DFT results

Crystal	Space group	Case	Method	Remark	Result
solid-to-gas transition of Yb2(C5H5)4(NH2)2	-	molecular crystal, space group I222	PBE0-D4//rev-vdW-DF2	the same calculation in rev-vdW-DF2 missed its lab check on differences between like compounds	static sublimation energy (no vibrations) 135.1 kJ/mol; sublimation enthalpy at 298 K 128.9 kJ/mol; D4 dispersion part of the static sublimation energy 130.9 kJ/mol
α-cristobalite SiO2(101) with 4.9 single silanols per nm²	-	reaction O-H* + Ni(dmamp)2 → O-Ni(dmamp)* + Hdmamp (first ligand exchange; dmamp = 1-dimethylamino-2-methyl-2-propoxo), 1.63 nm² cell	r2SCAN+rVV10	-	zero-point correction to the activation barrier (from the adsorbed state) -0.11 eV; zero-point correction to the transition-state energy (relative to the separated reactants) -0.12 eV; zero-point correction to the adsorption energy before reaction -0.02 eV; zero-point correction to the reaction energy (from the separated reactants to the separated products) 0.00 eV
SiCl3 adsorbed on Si/Ti-terminated Ti5Si3(0001)	-	-	rev-vdW-DF2	the program warned about an electronic state	shortest bond from adsorbate Cl to surface Ti 2.66 Å; shortest bond from adsorbate Si to surface Ti 2.58 Å; Cl-Si bond length within the adsorbate 2.15 Å
reaction Ru(Me-amd)2(CO)2* → Ru(Me-amd)2(CO)* + CO* on Ru(10-15) precovered with 5.9 Al per nm²	-	1.69 nm² cell, Me-amd: N,N'-dimethylacetamidinate	rev-vdW-DF2	this method missed its lab check on clean surfaces' barriers; only an estimate, as no saddle converged; it binds differently on the clean surface; further bonds break past the saddle	energy of the transition state less that on the clean surface, both relative to the gas 1.45 eV
α-Al2O3	-	hafnium incorporated on the aluminum sublattice next to lanthanum incorporated on the aluminum sublattice, charge 0, spin 1/2, about C3 symmetry, nucleus: La with 9 O at 2.16 to 2.98 Å, part of the defect, 3.0 Å from the atom with the most spin	DD-PBE0 on HSE06 geometries	-	net spin on the atom (in its Voronoi cell) 0.131 electrons
GeO2 (amorphous)	-	one H2 molecule, at one cell's bottleneck, in a ring of 8 Ge and 8 O atoms, centred 2.21 Å from the nearest atom of the undisturbed glass, closest contact H to O 2.07 Å, at the transition state	r2SCAN+rVV10	a learned potential made the glass	Bader charge of the molecule 0.00 e; bond length in the molecule 0.742 Å; largest displacement of an atom of the glass 0.23 Å; strain energy of the glass 0.07 eV
m-phase HfO2(010) film between TiN(001) contacts	-	added C atom (bonded to 1 Ti at 1.95 Å and 3 Hf at 2.07 to 2.19 Å; 2.1 Å into the monoclinic HfO2(010) from the electrode's outer plane) at interstitial C (2.1 Å into the monoclinic HfO2(010) from the electrode's outer plane) in a stack	PBEsol ΔSCF on r2SCAN geometries	atoms' shifts narrowly missed their lab check; one small model of the interface; the stack has a lower, rebuilt form; includes a wider rearrangement of the stack; atoms move off their sites; the oxide's binding energies are probably too high	core-level C 1s binding energy (from the Fermi level, calibrated to one measured line) 281.40 eV
amorphous Si2N2O with 1.7 NH2, 3.4 OH and 3.4 NH per nm²	-	etch step (*NH)2(*O)Si(OH) + HF(g) + NH3(g) → (*NH)2(*O)SiF + H2O(g) + NH3(g) (HF replacing OH, with NH3 as the proton's relay), at the Si that starts bonded to O at 1.62, O at 1.66, N at 1.70 and N at 1.73 Å, whose 1.62 Å bond breaks, 1.18 nm² cell	rev-vdW-DF2//r2SCAN+rVV10	r2SCAN+rVV10 missed its lab check on barriers; a higher saddle may lie on the way; its edge-sharing tetrahedra may be unusually reactive; one patch of a glass that a learned potential made; one site of one small amorphous model; the saddle covers only a later part of the step; the surface is metastable, as it has a lower form	transition-state energy (relative to the separated reactants) -0.36 eV
Si migration (outward) at Al3Ti(110) (Al termination)	-	1.4 Si atoms/nm², from its most stable site 2.15 to 5 Å deep to that up to 2.15 Å deep	RPBE on rescaled rev-vdW-DF2 geometries	not checked against measurements; metastable, as a structure with a displaced host atom lies over 1 eV lower; the saddle leads to a state with a displaced host atom; not the effective barrier, as the route passes a lower minimum that would trap the atom	energy of the saddle point relative to the starting site (without zero-point energy) 0.77 eV
diamond(100)-(2×1), with one H on each dimer atom, after adsorbing 1.0 O per nm²	-	1.01 nm² cell	rev-vdW-DF2//r2SCAN+rVV10	a rebuilt layer, which a real surface needn't reach; r2SCAN+rVV10 missed its lab check on level shifts	shift of the vacuum level from the unmodified surface (against the potential deep in the slab) 0.24 eV
4H-SiC	-	magnesium incorporated on the silicon sublattice next to magnesium incorporated on the silicon sublattice, 4H polytype, charge 0, spin 2, on the hexagonal site of Si and the quasi-cubic site of Si, about C1 symmetry, nucleus: Si with 4 C at 1.82 to 1.89 Å, 1.82 Å from the atom with the most spin	DD-PBE0 on HSE06 geometries	a state with opposed spins is lower; the ground state is unsure; the isotropic part lacks core polarization	isotropic ²⁹Si hyperfine coupling a 8.45 MHz; axial ²⁹Si hyperfine coupling b (A∥ = a + 2b) -0.57 MHz
O at the Σ75 (3 -4 0)/(2 -11 10) 52.2° asymmetric GB in CsCl-type NiAl	-	lowest arrangement found, 4.88 solute atoms per nm²	RPBE	not checked against measurements; the solute changed the boundary's structure; counted from an added atom in the bulk, though it's lower there on a host's site; a lower structure may exist	segregation energy from an interstitial site in bulk NiAl (negative if bound) (mean per solute atom) -2.75 eV
single Ru adatom at a close-packed step on the Ag(100) surface	-	-	transition-state theory on RPBE with r2SCAN+rVV10's prefactor	the same calculation in r2SCAN+rVV10 missed its lab check on barriers; the adatom is metastable, as it's lower once it enters or rearranges the surface	rate per path of hopping along the step's foot (25 °C) 160000 s⁻¹; rate per path of hopping along the step's foot (100 °C) 4.7e+06 s⁻¹; rate per path of hopping along the step's foot (250 °C) 2.3e+08 s⁻¹; rate per path of hopping along the step's foot (400 °C) 2e+09 s⁻¹
Ge(111), with one H on each top Ge atom	-	etch step (*Ge)GeH2(OH) + H(g) → *Ge• + GeH3(OH)(g) (H• breaking the last Ge-Ge back bond), 1.25 nm² cell	rev-vdW-DF2//r2SCAN+rVV10	r2SCAN+rVV10 missed its lab check on barriers; no saddle was found; semilocal DFT tends to lower or remove radicals' barriers	overall barrier (largest rise from any state to a later one, desorption included) 0.23 eV
adsorbed MoO2Br2 reacting with adsorbed Si to give adsorbed MoO2Br plus adsorbed SiBr on the Si-terminated (110) surface of Mo3Si precovered with 17.7 Si per nm²	-	1.35 nm² cell	optB88-vdW//rev-vdW-DF2	this method puts whole depositions too far uphill; the surface itself rearranges; an adsorbed state may be short-lived; the search may have missed a lower arrangement of the layer	reaction energy (each species adsorbed separately) -0.59 eV
(111)B-oriented GaAs with a clean 2×2 surface	-	reaction H2S(g) → SH* + H* (dissociative adsorption) at two atoms of one trimer (bare As and bare As), 1.66 nm² cell	r2SCAN+rVV10	-	zero-point correction to the activation barrier (from the adsorbed state) -0.04 eV; zero-point correction to the transition-state energy (relative to the separated reactants) -0.02 eV; zero-point correction to the adsorption energy before reaction 0.02 eV
m-HfO2(-111) fluorinated to 18.3 F per nm²	-	reaction Hf* + 4 F* + H2(g) → Hf vacancy + HfHF3(g) + HF(g) at a top Hf atom (originally bonded to 6 F; already out on the surface, 6.3 Å from its lattice site), in a rebuilt form of the surface, 1.31 nm² cell	RPBE//r2SCAN+rVV10	r2SCAN+rVV10 missed its lab check on which materials etch; the surface has many rebuilt forms, and lower ones may exist; the surface is metastable, as it has a lower form	overall reaction energy per atom removed 2.89 eV
MoO2(acac)2 adsorbed on Mo(321) precovered with 5.4 CH3 per nm²	-	1.67 nm² cell, acac: acetylacetonate	RPBE//rev-vdW-DF2	the same calculation in rev-vdW-DF2 missed its lab check on clean surfaces; the layer rearranges into a higher form than its reference, and a lower one may exist; an adsorbed state may be short-lived; the search may have missed a lower arrangement of the layer; it binds differently on the clean surface	change in adsorption energy from the clean surface (positive if weaker) 3.49 eV
bare Cu(111)	-	one impact of a neutral 50 eV Ar atom, incident along the normal, on a line that passes 1.39 Å from Cu at the top and 1.43 Å from Cu at the top, slab at 0 K, depths below the host's highest atom, negative above it	r2SCAN molecular dynamics	one trajectory, not a mean	kinetic energy of the slab (at 204.4 fs) 9.90 eV; kinetic energy of the slab (at 665.7 fs) 5.62 eV
t-HfO2:Na (P42/nmc) with 6.25% Na on the cation sublattice and 4.69% charge-compensating V_O on the O sublattice	-	stress-free, one quasi-random Hf30Na2O61 cell	r2SCAN+rVV10	the tetragonal cell is distorted, and is tetragonal only on average	effective coordination number of Na 6.3; mean bond length of Na 2.408 Å; effective coordination number of Hf 6.6; mean bond length of Hf 2.128 Å; effective coordination number of O 3.4; mean bond length of O 2.137 Å
monoclinic HfO2	-	scandium incorporated on the hafnium sublattice next to an interstitial copper atom, net spin 0 μB at charge +2 and 1 μB at charge +1	HSE	such values missed their lab check	emission width at 0 K (electron capture at charge +2) 0.59 eV
a shorted capacitor of polar (Pca21) ZrO2 (001) between Ti-ended TiN(111) electrodes	-	8 cation planes thick, rock-salt TiN strained to fit the film, abrupt single-domain model, polarization counted from cubic fluorite, with 1 O added for each outermost cation at its top interface, at the top electrode	spin-polarized r2SCAN+rVV10 on geometries relaxed without spin	the same calculation in r2SCAN+rVV10 missed its lab check; includes any change in the interface's bonding	change in the electron barrier on polarization switching (pointing away from the electrode minus toward it) 0.14 eV
HfSiO4	No. 141	antisite silicon on the hafnium sublattice next to yttrium incorporated on the hafnium sublattice, charge -2, spin 1/2, about C1 symmetry, nucleus: O with 2 Si at 1.65 to 1.70 Å and 1 Y at 2.39 Å, 1.7 Å from the atom with the most spin	DD-PBE0 on HSE06 geometries	-	isotropic ¹⁷O hyperfine coupling a -64.3 MHz; axial ¹⁷O hyperfine coupling b (A∥ = a + 2b) -7.24 MHz; quadrupole coupling eQVzz/h of ¹⁷O -5.81 MHz; net spin on the atom (in its Voronoi cell) 0.044 electrons
initially bare Si0.5Ge0.5(100)-p(2×2) with buckled dimers after adsorption of 13.1 Br per nm²	-	removal of one surface atom as GeBr4(g), 1.23 nm² cell	rev-vdW-DF2//r2SCAN+rVV10	not checked against measurements; a rebuilt layer, which a real surface needn't reach; an upper bound; one random arrangement of the alloy	removal energy (at the easiest site found, with any ligands taken from the surface) 2.39 eV
diffusion of the pair of substitutional Si and a vacancy on Ni sites along the coincidence interface of NiAl(110) with Si-terminated 3C-SiC(111)	-	matched at 10:14 surface cells, rotated by 10.9°, SiC strained by 1.4% and -0.6%	r²SCAN	this method missed its lab check; an idealized interface; a path might leave an antisite behind; the defect's lowest form includes an antisite, and might come apart	migration barrier in the easiest direction minus the bulk's 0.67 eV; migration barrier in the easiest direction minus the bulk's, plus the segregation energy -0.47 eV
amorphous Ga-Zn oxide (Ga:Zn = 2:1)	-	H that isn't a hydroxyl's at an O vacancy holding one H (charge 0; with one electron trapped on metals)	HSE06 on r2SCAN geometries	not checked against measurements; a learned potential made the glass; such forms are almost never the stable ones; some sites may ionize in a larger cell; some sites aren't minima in HSE06	isotropic ¹H hyperfine coupling (mean over the 14 sites where it's bonded to 1 Ga and 1 Zn) 49 MHz
a-InGaZnO (In:Ga:Zn = 1:1:2)	-	Zn atom (neighbours O at 1.97, 1.98, 2.01 and 2.02 Å; nearest metal Zn at 2.89 Å; 5.1 Å from the defect) at an O vacancy with one H 2.2 Å away (charge 0; as H on metal; the missing O was bonded to 2 Ga and 1 Zn; the metals nearest to the vacant site are Ga at 1.9 Å, Zn at 2.5 Å, Ga at 2.7 Å, Zn at 3.1 Å and Zn at 3.2 Å)	HSE06 on r2SCAN geometries	a learned potential made the glass; this form is never the stable one in HSE06	net s spin on the atom (in its PAW sphere) 0.004 electrons; net p spin on the atom (in its PAW sphere) 0.003 electrons; net d spin on the atom (in its PAW sphere) 0.001 electrons
CuInP2S6-type AgSbP2Se6 monolayer	-	in a form with no polar shift, on the polar form's lattice	r²SCAN	not checked against measurements; it has no polar well	energy relative to the polar form -0.01 meV per 10-atom cell
gas-phase abstraction Ti(N(CH3)2)2Cl2 + CH3 → Ti(CH3NCH2)(N(CH3)2)Cl2 + CH4	-	-	PW6B95-D3(BJ)//ωB97X-D3(BJ)	the same calculation in ωB97M-V missed its lab check on transition metals' reaction enthalpies	reaction enthalpy at 298 K -122.6 kJ/mol
bare Au(100) following hydrogen adsorption, 23.8 × 10¹⁴ cm⁻² H added	-	removal of one surface atom as AuH2(g), 1.34 nm² cell	RPBE//r2SCAN+rVV10	not checked against measurements; a rebuilt layer, which a real surface needn't reach; an upper bound	removal energy (at the easiest site found, with any ligands taken from the surface) 1.56 eV
Si(111):OH (1 ML OH on the top Si atoms) after substitution of 2.6 OH nm⁻² by Cl	-	1.15 nm² cell	r2SCAN+rVV10	from a provisional projection	mean ICOHP of the intact back bonds to Si before the modification (surface Si bonded to 1 Cl of the added atoms) -5.62 eV; mean ICOHP of the intact back bonds to Si after the modification (surface Si bonded to 1 Cl of the added atoms) -5.58 eV
the transition state of the gas-phase silylation Co(EtCp)2 + SiH4 → Co(EtCp)(SiH3) + EtCpH	-	doublet path; EtCpH: 1-ethylcyclopentadiene	ωB97X-D3(BJ)	-	magnitude of the imaginary frequency 1035 cm-1; Co-H distance (additional bond between the two reactants) 1.59 Å; Co-H Mayer bond order (additional bond between the two reactants) 0.41; total Hirshfeld charge on the first reactant's atoms 0.07 e; net spin population on the first reactant's atoms 1.06